* C<sub>2</sub>H<sub>18</sub>CdN<sub>2</sub>O<sub>12</sub>S<sub>2</sub> in P-1, (001)-plane biaxial strain: -0.8%: HSE06+D3 theoretical energy band gap 6.8 eV
* V<sub>2</sub>S<sub>5</sub> in Pmmn: rev-vdW-DF2 ΔE<sub>f</sub> -0.6 eV per atom
* SbAlCl<sub>6</sub> in C2/m: DD-r2SCANH theoretical smallest direct gap 6.219 eV
* LuFeZn<sub>4</sub> in F-43m: HSE06 (remark: doubtful: the run may have ended in a false, metastable or unconverged electronic or spin state) N(E) within ~0.2 eV of E<sub>F</sub> 0.421 states/eV per atom, degree of spin polarisation around E<sub>F</sub> -41.52 %, maximum local spin moment 2.955 Bohr magnetons
* Ta2TiWCo8 in P-4m2, at 2 GPa: r²SCAN theoretical energy band gap 0.0 eV
* Pu<sub>2</sub>Rh<sub>2</sub>In in P4/mbm: TM N(E) within ~0.2 eV of E<sub>F</sub> 2.247 states/eV per atom, degree of spin polarisation around E<sub>F</sub> 78.74 %, maximum local spin moment 4.945 Bohr magnetons
* Al<sub>6</sub>PAs<sub>5</sub> in R3: HSE06 C33 163.7 GPa, C44 36.85 GPa, Hill-averaged Poisson ratio 0.262, Vickers hardness (empirical model) 6.723 GPa, aggregate compressional wave velocity V<sub>P</sub> 6.279 km s⁻¹, speed of sound (shear waves, polycrystal) 3.567 km s⁻¹
* Cs2KCoC6N6 in Fm-3m: HSE06 (remark: doubtful) hole effective mass (harmonic mean over directions) 7.191 mₑ
* Sb3Ga3N5As in P3m1, at 2 GPa: LDA theoretical energy band gap 0.0 eV
* C<sub>16</sub>H<sub>22</sub>O<sub>8</sub> in P-1, at 3 GPa: rVV10 (remark: without LO-TO splitting) maximum zone-center phonon frequency (no LO-TO splitting) 3105 cm-1
* AgAu<sub>2</sub>In in Cmc2<sub>1</sub>: HISS+SOC volume 18 A^3/atom
* Na<sub>2</sub>CdSiS<sub>4</sub> in I-42m: PBEsol C13 29.67 GPa, C33 66.35 GPa, C44 1.79 GPa, Hill-averaged Poisson ratio 0.417
* Na6Si2O7 in P2/c, +2% biaxial strain in the (001) plane: r²SCAN unit cell dimension a 8.487 Å, unit-cell parameter b 5.332 Å, unit-cell edge length c 9.943 Å, D<sub>calc</sub> 2.609 g/cm³, mean distance to the closest neighbouring atom 1.878 Å, d<sub>min</sub>(Na–first shell) 2.200 Å
* BaIn<sub>2</sub>B<sub>2</sub>O<sub>7</sub> in Cmcm: HSE06 ΔE<sub>f</sub> -2.3 eV per atom
* BaRhBiO6 in P-31c: r²SCAN maximum local spin moment 1.070 Bohr magnetons
* Sr5LaN4 in C2/m, -0.5% biaxial strain in the (100) plane: r²SCAN (remark: doubtful: the average over energy may be far from the value at the Fermi level itself, and can even change the other way) N(E) within ~0.2 eV of E<sub>F</sub> 0.293 states/eV per atom
* RuAl<sub>2</sub> in Pnma: PET-OMat-S (machine-learned potential) G<sub>Hill</sub> 81.71 GPa, polycrystalline Young's modulus (Hill) 209.2 GPa, structural energy difference relative to the Fddd form 48.47 meV per atom, Hill-averaged Poisson ratio 0.280, aggregate compressional wave velocity V<sub>P</sub> 6.634 km s⁻¹, speed of sound (shear waves, polycrystal) 3.667 km s⁻¹
* CoPd<sub>4</sub>NiSn<sub>2</sub> in Amm2: PBEsol N(E) within ~0.2 eV of E<sub>F</sub> 0.746 states/eV per atom, degree of spin polarisation around E<sub>F</sub> -43.52 %, maximum local spin moment 1.316 Bohr magnetons
* Ni<sub>6</sub>Ge<sub>2</sub>Si in P-62m: HSE06 theoretical energy band gap 0.0 eV
* In<sub>3</sub>AlNAs<sub>3</sub> in P3m1, +2.4% biaxial (0001) strain at constant perpendicular cell length: TM strain energy E<sub>s</sub> 12.00 meV per atom, average of the two in-plane principal stresses (tension taken as positive) 3.421 GPa
* HfPtS<sub>2</sub>Se<sub>2</sub> in Cm: r2SCAN+rVV10 K<sub>0</sub> 35 GPa
* Lu4FeMg3 in P4/mmm: PBEsol ΔE<sub>f</sub> 0.0 eV per atom
* Tl<sub>3</sub>AsS<sub>3</sub> in R3m, (0001)-plane biaxial strain: +1.6%: HSE06@PBE theoretical smallest direct gap 1.305 eV
* Ba<sub>3</sub>Lu<sub>2</sub>Se<sub>6</sub> in I4/mmm: TASK average electron effective mass 0.91 mₑ